Calculated properties

rev-vdW-DF2 gives an ordered monolayer of the thiol C10H5F17S (R-SH → RS* + ½ H2, R = 1H,1H,2H,2H-perfluorodecyl) on Mo(110) (clean surface) (3.58 molecules per nm², 1 per cell) (remark: not checked against measurements) a reaction energy per molecule (from the uncoated surface and the gas, negative if favourable) of -3.07 eV, a reaction energy per area (from the uncoated surface and the gas, negative if favourable) of -11.0 eV/nm² and a work function of the uncoated surface of 4.86 eV.
BEEF-vdW on rev-vdW-DF2 geometries predicts that an ordered monolayer of the phosphonic acid C12H27O3P (R-PO(OH)2 → RPO3* + H2, R = dodecyl) on Cu(100) (clean surface) (5.26 molecules per nm², 2 per cell) (remark: not checked against measurements) has a reaction energy per molecule (from the uncoated surface and the gas, negative if favourable) of -0.34 eV and a work function of the uncoated surface of 4.73 eV.
r2SCAN+rVV10 on rev-vdW-DF2 geometries predicts that an ordered monolayer of the carboxylic acid C12H24O2 (R-COOH → RCOO* + H*, R = undecyl, H* on a surface anion) on clean (101) facet of anatase-phase TiO2 (3.45 molecules per nm², 2 per cell) (remark: not checked against measurements) has a reaction energy per molecule (from the uncoated surface and the gas, negative if favourable) of -2.25 eV.
rev-vdW-DF2 predicts that an ordered monolayer of the carboxylic acid C3H6O2 (R-COOH → RCOO* + H*, R = ethyl, H* on a surface anion) on clean monoclinic HfO2(-111) (2.29 molecules per nm², 1 per cell) (remark: not checked against measurements) has a reaction energy per molecule (from the uncoated surface and the gas, negative if favourable) of -2.66 eV and a reaction energy per area (from the uncoated surface and the gas, negative if favourable) of -6.1 eV/nm².
BEEF-vdW on rev-vdW-DF2 geometries gives an ordered monolayer of the thiol C11H25NS (R-SH → RS* + H*, R = 11-aminoundecyl, H* on a surface anion) on clean α-Al2O3(0001) surface (5.11 molecules per nm², 1 per cell) (remark: not checked against measurements) a reaction energy per molecule (from the uncoated surface and the gas, negative if favourable) of -1.81 eV.
optB88-vdW on rev-vdW-DF2 geometries predicts that an ordered monolayer of the thiol C12H23F3S (R-SH → RS* + ½ H2, R = 12,12,12-trifluorododecyl) on Ru(0001) (clean surface) (3.97 molecules per nm², 1 per cell) (remark: not checked against measurements) has a reaction energy per molecule (from the uncoated surface and the gas, negative if favourable) of -3.45 eV.
BEEF-vdW on rev-vdW-DF2 geometries gives an ordered monolayer of C6H6O (R-OH → RO* + H*, R = phenyl, H* on a surface anion) on bare Cu2O(111) surface (3.23 molecules per nm², 1 per cell) (remark: not checked against measurements; a non-stoichiometric surface may be more stable; includes a rearrangement of the surface) a reaction energy per molecule (from the uncoated surface and the gas, negative if favourable) of -1.03 eV.
r2SCAN+rVV10 on rev-vdW-DF2 geometries predicts that an ordered monolayer of the silanetriol C10H7F17O3Si (O-H* + R-Si(OH)3 → O-Si(OH)2R* + H2O, R = 1H,1H,2H,2H-perfluorodecyl) on α-quartz SiO2(0001) with 9.7 geminal silanols per nm² (3.25 molecules per nm², 2 per cell) (remark: not checked against measurements; the silanes aren't cross-linked) has a reaction energy per molecule (from the uncoated surface and the gas, negative if favourable) of -1.03 eV.